| compound | space group | theory | remark | formation enthalpy [eV per atom] |
|---|---|---|---|---|
| orthorhombic Al$_2$B$_4$N$_5$Sb | Amm2, No. 38 | PET-MAD-S 1.6+D3(BJ) (machine-learned potential) | - | -0.2 |
| tetragonal TaVO$_5$ (tantalum vanadium oxide) | I4mm, No. 107 | PBEsol | doubtful | -2.4 |